Calculated properties

- a-InGaZnO (In:Ga:Zn = 1:1:2), O atom (bonded to 2 Ga and 1 Zn; 3.12 Å from the defect) at an O vacancy (charge 0; the missing O was bonded to 1 In, 1 Ga and 1 Zn; nearest metals Ga at 1.4 Å, In at 1.8 Å, Zn at 2.4 Å, Zn at 3.2 Å and Zn at 3.3 Å): r2SCAN (remark: not checked against measurements; a learned potential made the glass; with the core hole its sign may differ) initial-state O 1s binding energy relative to the average for oxygen in the defect-free film -0.04 eV, defect-induced initial-state shift in the O 1s binding energy of the same atom -0.21 eV
- In2O3 in the amorphous state, O atom (bonded to 3 In; 3.95 Å from the defect) at interstitial H (charge +1; as a hydroxyl; nearest metals In at 2.6 Å, In at 2.7 Å, In at 2.8 Å, In at 2.9 Å and In at 3.1 Å): r2SCAN (remark: not checked against measurements; a learned potential made the glass; without the cell's charged background, about 0.2 eV higher per unit of positive charge; with the core hole its sign may differ) initial-state O 1s binding energy relative to the average for oxygen in the defect-free film -0.52 eV, defect-induced initial-state shift in the O 1s binding energy of the same atom 0.07 eV
- InGaZnO4 in the amorphous state, O atom (bonded to 1 In, 1 Ga and 2 Zn; 3.32 Å from the defect) at interstitial H (charge -1; as a hydroxyl; nearest metals Zn at 2.4 Å, Ga at 2.4 Å, Zn at 2.5 Å, In at 2.7 Å and In at 2.8 Å): r2SCAN (remark: not checked against measurements; a learned potential made the glass; metals trap two of the electrons, and in HSE06 such forms are almost never as stable as charge +1; without the cell's charged background, about 0.2 eV higher per unit of positive charge; with the core hole its sign may differ) initial-state O 1s binding energy relative to the average for oxygen in the defect-free film 0.37 eV, defect-induced initial-state shift in the O 1s binding energy of the same atom 0.20 eV
- amorphous In-Ga-Zn oxide (In:Ga:Zn = 4:1:1), O atom (bonded to 2 In and 1 Ga; 2.82 Å from the defect) at an O vacancy holding one H (charge +1; as H on metal; the missing O was bonded to 4 In; nearest metals In at 2.0 Å, In at 2.3 Å, In at 2.6 Å, In at 2.6 Å and In at 3.5 Å): r2SCAN (remark: not checked against measurements; a learned potential made the glass; without the cell's charged background, about 0.2 eV higher per unit of positive charge; with the core hole its sign may differ) initial-state O 1s binding energy relative to the average for oxygen in the defect-free film -0.03 eV, defect-induced initial-state shift in the O 1s binding energy of the same atom -0.01 eV
- amorphous indium zinc oxide with an atomic In:Zn ratio of 5:1, O atom (neighbours Zn at 2.08 Å (which has 4 O), In at 2.09 Å (5 O), In at 2.17 Å (5 O), In at 2.37 Å (6 O)), no defects, quench #1: r2SCAN (remark: not checked against measurements; a learned potential made the glass) initial-state O 1s binding energy relative to the average for oxygen in the defect-free film 0.59 eV
- amorphous indium gallium oxide with an atomic In:Ga ratio of 3:1, O atom (bonded to 2 In and 2 Ga; 3.00 Å from the defect) at an O vacancy (charge +2; the missing O was bonded to 2 In and 1 Ga; nearest metals In at 2.1 Å, Ga at 2.4 Å, In at 2.8 Å, In at 3.1 Å and In at 3.5 Å): r2SCAN (remark: not checked against measurements; a learned potential made the glass; includes a lasting rearrangement of the glass; without the cell's charged background, about 0.2 eV higher per unit of positive charge; with the core hole its sign may differ) initial-state O 1s binding energy relative to the average for oxygen in the defect-free film 0.38 eV, defect-induced initial-state shift in the O 1s binding energy of the same atom 0.33 eV
- a-InGaZnO (In:Ga:Zn = 2:2:1), O atom (bonded to 3 Ga; 3.20 Å from the defect) at interstitial H (charge +1; as a hydroxyl; nearest metals Zn at 2.3 Å, Zn at 2.5 Å, In at 2.7 Å, Ga at 2.9 Å and Ga at 3.0 Å): r2SCAN (remark: not checked against measurements; a learned potential made the glass; includes a lasting rearrangement of the glass; without the cell's charged background, about 0.2 eV higher per unit of positive charge; with the core hole its sign may differ) initial-state O 1s binding energy relative to the average for oxygen in the defect-free film 0.77 eV, defect-induced initial-state shift in the O 1s binding energy of the same atom 0.22 eV
- amorphous In-Ga-Zn oxide (In:Ga:Zn = 5:1:6), O atom (bonded to 1 Ga and 2 Zn; to 1 Ga and 3 Zn without the defect; 1.59 Å from the defect) at interstitial H (charge +1; as a hydroxyl; nearest metals Zn at 2.5 Å, In at 2.5 Å, Ga at 2.6 Å, Zn at 2.7 Å and Zn at 3.0 Å): r2SCAN (remark: not checked against measurements; a learned potential made the glass; includes a lasting rearrangement of the glass; without the cell's charged background, about 0.2 eV higher per unit of positive charge; with the core hole its sign may differ) initial-state O 1s binding energy relative to the average for oxygen in the defect-free film -0.11 eV, defect-induced initial-state shift in the O 1s binding energy of the same atom -0.10 eV